Calculated properties

* wurtzite AlN with 16.7% Ca and 16.7% Ti on the cation sublattice, fully relaxed, single Al32Ca8Ti8N48 SQS: r²SCAN+rVV10 average Born effective charge of Al perpendicular to the c axis 2.67 e, mean Z*zz of Al (z ∥ c) 2.78 e, average Born effective charge of Ca perpendicular to the c axis 2.21 e, mean Z*zz of Ca (z ∥ c) 2.29 e, average Born effective charge of Ti perpendicular to the c axis 3.39 e, mean Z*zz of Ti (z ∥ c) 3.58 e
* reduced-density amorphous InGaZnO4 (ρ = 5.24 g cm⁻³), In atom (bonded to 5 O; 3.72 Å from the defect) at interstitial H (charge -1; as H on metal; nearest metals In at 1.8 Å, In at 2.9 Å, Zn at 3.3 Å, In at 3.4 Å and Zn at 3.5 Å): r2SCAN (remark: not checked against measurements; a learned potential made the glass; usually not the lowest form at this charge; without the cell's charged background, about 0.2 eV higher per unit of positive charge; with the core hole its sign may differ) initial-state contribution to the In 1s binding energy shift from the average over In atoms in the defect-free film -0.16 eV, initial-state In 1s core-level binding energy shift relative to the same atom in the defect-free structure -0.12 eV